Computed values

B2GP-PLYP-D3(BJ)//ωB97X-D3(BJ) run on the gas-phase ion-pair formation e⁻ + ZnCl2(PMe3) → ZnCl(PMe3)⁺ + Cl⁻ + e⁻ (remark: not checked against measurements) finished: thermodynamic threshold (T = 0 K) = 6.38 eV
CCSD(T)//ωB97X-D3(BJ) run on gaseous TiClI, name: chloroiodotitanium finished: vertical ionisation energy (VIE) = 8.23 eV
RPBE//rev-vdW-DF2 run on HCOOH* → HCOO* + H* on Mo(110) (remark: not checked against measurements) finished: reaction energy for separately adsorbed reactants and products = -1.06 eV
transition-state theory on optB88-vdW//r²SCAN+rVV10 run on bare W(110) slab, MoCl5 adsorbed on a full inhibitor layer of N,N-dimethylaniline (bound by PhNMe2 → C8H10N* + ½ H2; 2.0 per nm²), less one molecule per cell,, in-plane cell area 1.48 nm² (remark: not checked against measurements; with estimated vibrations) finished: Arrhenius activation energy for molecular desorption (400 °C) = 6.19 eV, log10 of the rate coefficient for molecular desorption in s⁻¹ at 250 °C = -41.0, log10 of the rate coefficient for molecular desorption in s⁻¹ at 400 °C = -27.7, log10 of the rate coefficient for molecular desorption in s⁻¹ at 550 °C = -19.3
a mean-field microkinetic model on rev-vdW-DF2 (worse than guessing on published processes) run on thermal ALD of MoSi2 on the Si-terminated (112) face of MoSi2 in its tetragonal structure (MoF5 pulse, then SiH4 pulse, then H2 pulse), doses: 10 Pa for 2 s then 100 Pa for 10 s then 100 Pa for 10 s, with 5 s purges (remark: this model missed its lab check; growth from the precursor alone may be false; saturation is unsure, as dense layers rebuild the surface; by-products leave only because the model's crowding weakens their binding; unlimited, CVD-like growth from an endless supply of gas, off the film's composition) finished: net Mo atom uptake per ALD cycle at 200 °C = 2000 atoms/nm², net Si atom uptake per ALD cycle at 200 °C = 0.18 atoms/nm², net Mo atom uptake per ALD cycle at 300 °C = 670 atoms/nm², net Si atom uptake per ALD cycle at 300 °C = 27 atoms/nm²
r²SCAN+rVV10 run on free-standing (01-11) film of 6 cation layers cut from hexagonal (P-3m1) La2O3, indexed on a 3.9 × 3.9 × 6.1 Å cell, 2×1 cell, with 3 × (O replaced by NH) on each face per 55 Å² cell (remark: not checked against measurements) finished: mean surface M–(μ_4-O) bond distance = 2.35 angstrom, average Bader charge on surface O atoms bonded to 4 cations = -1.35 e
r²SCAN on HSE06 geometries run on 4H-SiC, H-B pair (H_i–B_C), 4H polytype, charge -1, spin 1/2, on the quasi-cubic site of C, about Cs symmetry, nucleus: Si with 1 H at 1.70 Å, 3 C at 1.87 to 1.89 Å and 1 B at 1.99 Å, 1.7 Å from the atom with the most spin (remark: this charge is never the stable one; rough, as it's sensitive to the k-mesh; the isotropic part lacks core polarization) finished: isotropic part of the ²⁹Si hyperfine tensor = -129 MHz, axial component b of the ²⁹Si hyperfine tensor (A∥ = a + 2b) = -4.05 MHz
CCSD(T) with measured sublimation enthalpies and rev-vdW-DF2's formation energy of the solid run on reaction NiCp2(g) + 6 SiH2Cl2(g) → NiSi2(s) + 2 CpH(g) + 4 SiHCl3(g) + 3 H2(g) finished: ΔH_rxn(298 K) = -1.89 eV